First-principles data

Crystal; Space group; Case; experiment; Method; Remark; Result
trigonal Ge2Sb2Te5; -; -; formation enthalpy -96.16 kJ/mol (layered tetradymite-like, 298 K, silver-saturated, extrapolated from 455-505 K, EMF of galvanic cells); r²SCAN+D4; -; ΔEf -0.07 eV atom⁻¹
TaPt2B; Cmcm, no. 63; without spin polarization; -; DFT-r2SCAN; -; "crystallographic density Dx 18.12 g/cm3; cohesive energy of the solid 6.96 eV atom⁻¹; density of states at the Fermi level 0.588 per eV per atom"
V2AlAs3; P63/mmc, no. 194; -; -; r²SCAN+rVV10; -; "crystallographic density Dx 5.78 g/cm3; decomposition energy (negative if stable) 202 meV/atom; cohesive energy of the solid 4.25 eV atom⁻¹; density of states at the Fermi level 0.28 per eV per atom"
SrTi3Au5; C2/m, no. 12; -; -; DFT-r2SCAN; -; net magnetic moment μ 0.00 μB per atom
MnFeO3; Cc, no. 9; -; -; r²SCAN+U; -; net magnetic moment μ 0.00 μB per atom
ZnSnN2; Pmc21; -; -; DFT-HSE06; -; theoretical Eg 1.30 eV
In2GeSe5; Pnma, no. 62; -; -; r²SCAN+rVV10; -; net magnetic moment μ 0.00 μB per atom
Cs2CuGaCl6; Fm-3m, no. 225; (221) surface; -; DFT-r2SCAN; perhaps lowered by a distortion; surface formation energy 0.14 J m-2
Ti6Mn9BeGa2; C2, no. 5; -; -; DFT-r2SCAN; the magnetic order is undecided; net magnetic moment μ 0.44 μB per atom
Ga8C; P21/c, no. 14; -; -; DFT-r2SCAN; -; "crystallographic density Dx 5.59 g/cm3; decomposition energy (negative if stable) 52 meV/atom; cohesive energy of the solid 3.32 eV atom⁻¹; density of states at the Fermi level 0.15 per eV per atom"
LaSc2NbS6; Cm; -; -; r²SCAN+rVV10; -; net magnetic moment μ 0.00 μB per atom
LaBiSnS5; Pnnm; -; -; r²SCAN+rVV10; -; V/N 22.5 Å³ per atom